Calculated properties

With DFT-r2SCAN, we obtain for the Cr-Cu-Al compound CrCuAl2 (space group P4/mmm, No. 123) a minimum chromium–aluminum bond distance d_min of 2.61 Å and a minimum copper–aluminum bond distance d_min of 2.61 Å.
Calculations on the lithium vanadium oxide LiV2O5 (space group Pnma, No. 62) with r2SCAN+U yield a minimum vanadium–oxygen bond distance d_min of 1.61 Å and a minimum lithium–oxygen bond distance d_min of 1.96 Å.
Calculations on KCu(SO4)2 (space group P-1, No. 2) with DFT-r2SCAN yield a minimum sulfur–oxygen bond distance d_min of 1.45 Å, a minimum copper–oxygen bond distance d_min of 1.84 Å and a minimum potassium–oxygen bond distance d_min of 2.77 Å.
Calculations on the scandium gallium sulfide Sc4GaS3 (space group I4/mmm, No. 139) with DFT-r2SCAN yield a minimum scandium–sulfur bond distance d_min of 2.64 Å and a minimum scandium–gallium bond distance d_min of 2.65 Å.
With r2SCAN+rVV10, we obtain for Ga2GeBr8 (space group C2/m) a minimum gallium–bromine bond distance d_min of 2.29 Å and a minimum germanium–bromine bond distance d_min of 2.81 Å.
With r2SCAN+U, we obtain for PuPO4 (space group P21/c, No. 14) a minimum phosphorus–oxygen bond distance d_min of 1.53 Å and a minimum plutonium–oxygen bond distance d_min of 2.41 Å.
Calculations on SrCuTe2Se4 (space group I-42m, No. 121) with r2SCAN+rVV10 yield a minimum copper–selenium bond distance d_min of 2.41 Å, a minimum tellurium–selenium bond distance d_min of 2.76 Å and a minimum strontium–selenium bond distance d_min of 3.29 Å.
With DFT-r2SCAN, we obtain for the iron nickel antimonide FeNi6Sb (space group P4/mmm, No. 123) a minimum iron–nickel bond distance d_min of 2.47 Å, a distance between nearest nickel atoms of 2.47 Å and a minimum nickel–antimony bond distance d_min of 2.56 Å.
With DFT-r2SCAN, we obtain for the La-Rh-Zn compound La4RhZn3 (space group P4/mmm, No. 123) a minimum lanthanum–rhodium bond distance d_min of 3.11 Å and a minimum lanthanum–zinc bond distance d_min of 3.23 Å.
With r2SCAN+rVV10, we obtain for the potassium cerium gallium sulfide KCeGaS4 (space group P21/m, No. 11) a minimum gallium–sulfur bond distance d_min of 2.22 Å, a minimum cerium–sulfur bond distance d_min of 2.73 Å and a minimum potassium–sulfur bond distance d_min of 3.09 Å.
Calculations on CaMgPuO6 (space group P-31c) with DFT-r2SCAN yield a minimum plutonium–oxygen bond distance d_min of 1.96 Å, a minimum magnesium–oxygen bond distance d_min of 2.07 Å and a minimum calcium–oxygen bond distance d_min of 2.38 Å.
With r2SCAN+rVV10, we obtain for the calcium scandium telluride CaSc2Te4 (space group Cmcm, No. 63) a minimum scandium–tellurium bond distance d_min of 2.85 Å and a minimum calcium–tellurium bond distance d_min of 3.11 Å.